Q: What does SCAN give for In3AlNSb3 (Pmm2) (-1% biaxial strain in the (001) plane)?
A: The near-Fermi-level density of states (DOS, window half-width ≈ 0.2 eV) is 0.206 states/eV per atom.

Task: estimate the LDA (VWN) result for TiWS₃Se (P3m1) (remark: doubtful).
Answer: near-Fermi-level density of states (DOS, window half-width ≈ 0.2 eV) 0.216 states/eV per atom

Task: estimate the r2SCAN+rVV10 result for In₄PO₄I (C2/m).
Answer: near-Fermi-level density of states (DOS, window half-width ≈ 0.2 eV) 0.256 states/eV per atom

Task: estimate the DFT (LDA) result for GeSc₂S₂Te₂ (R3m) (under 1.5 GPa).
Answer: near-Fermi-level density of states (DOS, window half-width ≈ 0.2 eV) 0.916 states/eV per atom

Task: estimate the DFT-PBE result for ZrPtSi₂ (Pmn2₁) ((010) biaxial strain, ε = -1.2%).
Answer: near-Fermi-level density of states (DOS, window half-width ≈ 0.2 eV) 0.259 states/eV per atom, strain-induced change in total energy 3.334 meV atom⁻¹ and average in-plane stress (tensile positive) -2.861 GPa

Task: estimate the WC result for MgCuPCl (I4̄m2).
Answer: near-Fermi-level density of states (DOS, window half-width ≈ 0.2 eV) 0.469 states/eV per atom

Task: estimate the DFT-r2SCAN result for InGaAsBi (P3m1) (in the InGaAsSb lattice) (remark: doubtful).
Answer: near-Fermi-level density of states (DOS, window half-width ≈ 0.2 eV) 0.165 states/eV per atom

Task: estimate the optB86b-vdW result for HfZrCN (P2/m) (uniaxial [001] strain of -1%).
Answer: near-Fermi-level density of states (DOS, window half-width ≈ 0.2 eV) 0.254 states/eV per atom, strain-induced change in total energy 1.846 meV atom⁻¹ and stress along the uniaxial loading direction (positive for tension) -4.431 GPa

Task: estimate the PW91 result for SrVO₃ (Pm3̄m) (in the SrMoO₃ lattice).
Answer: near-Fermi-level density of states (DOS, window half-width ≈ 0.2 eV) 0.405 states/eV per atom, spin polarization near EF 26.30 % and highest spin moment of any atom 0.415 μ_B

Task: estimate the DFT-r2SCAN result for MnFeNi₂ (I4̄m2) ((001) biaxial strain, ε = +1.2%) (remark: not the ground state).
Answer: near-Fermi-level density of states (DOS, window half-width ≈ 0.2 eV) 0.413 states/eV per atom, average electron speed at the Fermi level 4.744 10⁵ m/s, spin polarization near EF -32.35 % and highest spin moment of any atom 3.544 μ_B

Q: What does DFT-PBEsol give for MnFePtNi (P4mm)?
A: The near-Fermi-level density of states (DOS, window half-width ≈ 0.2 eV) is 0.762 states/eV per atom, the average electron speed at the Fermi level is 3.504 10⁵ m/s, the spin polarization near EF is -37.85 % and the highest spin moment of any atom is 3.414 μ_B.

Task: estimate the DFT-PBE result for beta-MoGe2 (I4/mmm) (+0.5% biaxial strain in the (001) plane).
Answer: near-Fermi-level density of states (DOS, window half-width ≈ 0.2 eV) 0.246 states/eV per atom, average electron speed at the Fermi level 3.814 10⁵ m/s, strain-induced change in total energy 0.782 meV atom⁻¹ and average in-plane stress (tensile positive) 1.805 GPa

Task: estimate the rev-vdW-DF2 result for ReWS₂Se₂ (P3m1).
Answer: near-Fermi-level density of states (DOS, window half-width ≈ 0.2 eV) 0.478 states/eV per atom

Q: What does DFT (LDA) give for a sheet of Ca2CuO2Br2?
A: The near-Fermi-level density of states (DOS, window half-width ≈ 0.2 eV) is 0.125 states/eV per atom.

Task: estimate the PW91 result for Zr₃Cu (Pm3̄m).
Answer: near-Fermi-level density of states (DOS, window half-width ≈ 0.2 eV) 1.255 states/eV per atom and average electron speed at the Fermi level 2.880 10⁵ m/s

Q: What does DFT-PBEsol give for W₅Mo (Cmmm)?
A: The near-Fermi-level density of states (DOS, window half-width ≈ 0.2 eV) is 0.503 states/eV per atom.

Q: What does DFT-PBEsol give for ZnAl (Cmmm)?
A: The near-Fermi-level density of states (DOS, window half-width ≈ 0.2 eV) is 0.368 states/eV per atom and the average electron speed at the Fermi level is 13.47 10⁵ m/s.

Task: estimate the RPBE result for Ni4Si3Ge (Pm) (-2.25% biaxial strain in the (010) plane, other dimensions held).
Answer: near-Fermi-level density of states (DOS, window half-width ≈ 0.2 eV) 0.269 states/eV per atom

Task: estimate the PBE+D3(BJ) result for FeNbS₄ (P6̄m2).
Answer: near-Fermi-level density of states (DOS, window half-width ≈ 0.2 eV) 0.671 states/eV per atom, spin polarization near EF -15.60 % and highest spin moment of any atom 1.503 μ_B

Task: estimate the DFT (LDA) result for LaHgAl₃ (I4mm) (remark: doubtful).
Answer: near-Fermi-level density of states (DOS, window half-width ≈ 0.2 eV) 0.402 states/eV per atom

Q: What does DFT-PBE give for HfNiSi2 (Pmn21) (+2.25% biaxial strain in the (001) plane)?
A: The near-Fermi-level density of states (DOS, window half-width ≈ 0.2 eV) is 0.299 states/eV per atom.

Task: estimate the DFT-r2SCAN result for Se (C2/m) (at 1.5 GPa) (remark: doubtful: the k-mesh, or the interpolation on it, may be too coarse).
Answer: near-Fermi-level density of states (DOS, window half-width ≈ 0.2 eV) 0.099 states/eV per atom

Task: estimate the DFT-PBE result for Ta₂MoCN₂ (Amm2).
Answer: near-Fermi-level density of states (DOS, window half-width ≈ 0.2 eV) 0.183 states/eV per atom

Task: estimate the DFT-r2SCAN result for Al2PAs (R-3m) (+2% biaxial strain in the (0001) plane, other dimensions held).
Answer: near-Fermi-level density of states (DOS, window half-width ≈ 0.2 eV) 0.331 states/eV per atom and average electron speed at the Fermi level 6.599 10⁵ m/s